DFT results

We ran LDA (VWN) on LaTeCl in P63mc and found that its harmonic mean of the directional hole effective masses is 1.462 m0.
We ran HSE06 hybrid DFT on Pb2HgSSe2 in P3m1, no. 156 (remark: doubtful) and found that its harmonic mean of the directional hole effective masses is 0.611 m0.
When ordered Sc0.2In0.8N in I-4m2, no. 119 is calculated with r2SCAN meta-GGA, the harmonic mean of the directional hole effective masses is 0.613 m0.
When TiSi3C4 in P3m1 is calculated with TASK, the harmonic mean of the directional hole effective masses is 0.731 m0.
When HgCd5S3Se3 in P3m1, no. 156 is calculated with r2SCAN meta-GGA, the harmonic mean of the directional hole effective masses is 0.268 m0.
When CdHgZn2S4 in Cm is calculated with AM05, the harmonic mean of the directional hole effective masses is 0.316 m0.
We ran r2SCAN meta-GGA on CaCd2ZnTe4 in I-4, no. 82 and found that its harmonic mean of the directional hole effective masses is 0.448 m0.
When NaIn2SbTe2 in I-4m2, no. 119 is calculated with LAK, the harmonic mean of the directional hole effective masses is 0.281 m0.
We ran DFT (PBEsol) on CuBOSe in Cc, no. 9 and found that its harmonic mean of the directional hole effective masses is 0.867 m0.
When Li3Lu2ScTe6 in P-31m is calculated with DFT (PBEsol), the harmonic mean of the directional hole effective masses is 0.268 m0, the Hill shear modulus is 26.33 GPa, the Young's modulus (Voigt–Reuss–Hill average) is 63.85 GPa, the highest Γ-point phonon frequency of the simulation cell is 294.2 cm⁻¹, the alloy formation enthalpy from the P-3m1 parent compounds LiLuTe2 and LiScTe2 is 2.653 meV/atom and the ν_VRH is 0.212.
We ran DFT (PBEsol) on ordered Mg0.5Cd0.5GeP2 in I-4, no. 82 and found that its harmonic mean of the directional hole effective masses is 0.247 m0, its Hill shear modulus is 33.44 GPa, its Young's modulus (Voigt–Reuss–Hill average) is 86.73 GPa, its highest Γ-point phonon frequency of the simulation cell is 379.6 cm⁻¹, its alloy formation enthalpy from the I-42d parent compounds MgGeP2 and CdGeP2 is -1.759 meV/atom and its ν_VRH is 0.297.
When PtS2Cl2 in C2/m, no. 12 is calculated with rVV10 (remark: doubtful), the harmonic mean of the directional hole effective masses is 1.161 m0.